MnGaGe in P4/nmm, -2.4% strain applied along the [100] axis by r²SCAN → lowest optical phonon at the zone centre (negative if imaginary) 88.42 cm⁻¹